Simulation summary

Q: What does DFT-HSE06 give for W2CoNiAl4 (space group P4/mmm, no. 123) (remark: doubtful: it includes the strain energy of another functional's geometry)?
A: The E_f is -0.23 eV per atom.

Q: What does DFT-PBEsol give for FeAs (space group I41md, no. 109)?
A: The density of states within about 0.2 eV of the Fermi energy is 0.503 states/eV per atom, the mean Fermi speed is 3.388 10⁵ m/s, the spin polarization P close to the Fermi level is -12.10 % and the maximum site-projected spin moment is 1.355 Bohr magnetons.
Measurements on FeAs (MnP type) find an ordered moment of 0.5 μB (for Fe, helical magnetic structure).

Task: estimate the DFT-r2SCAN result for SrCd2InGe (space group I4mm, no. 107) (remark: doubtful).
Answer: volume 25.6 Å^3/atom

Q: What does DFT-PBEsol give for Mn4SnSb3 (space group P-6m2, no. 187) (magnetic ordering: 120° spiral)?
A: The net magnetic moment μ is 0.00 μB/atom.

Task: estimate the HSE06+D3 result for CH5NSe2 (space group Pc, no. 7) (at p = 4 GPa).
Answer: theoretical band gap E_g 1.46 eV

Q: What does rev-vdW-DF2 give for N (space group C2/c) (at 4 GPa) (remark: doubtful)?
A: The effective mass of electrons is 1.61 m_e.

Q: What does DFT-PBEsol give for Fe4Co2PtNi3 (space group Amm2, no. 38) (at p = 12 GPa)?
A: The net magnetic moment μ is 1.50 μB/atom.

Q: What does HSE12 give for Ge2Sn2S5Se3 (space group P3m1) (at 2 GPa)?
A: The theoretical band gap E_g is 0.94 eV.

Task: estimate the TPSS result for CrN (space group P-6m2, no. 187).
Answer: density of states within about 0.2 eV of the Fermi energy 0.718 states/eV per atom and mean Fermi speed 3.293 10⁵ m/s

Task: estimate the DFT (LDA) result for a free-standing 2D crystal of SnHgSe2 (remark: doubtful).
Answer: conduction band minimum below the vacuum level 4.59 eV

Task: estimate the r2SCAN+D4 result for AgSbSeS (space group R3m, no. 160).
Answer: E_f -0.24 eV per atom

Task: estimate the PBEsol+D3 result for Rb3Cl2Br (space group P-3m1) (on the lattice of K3Cl2Br).
Answer: theoretical E_g (direct) 4.988 eV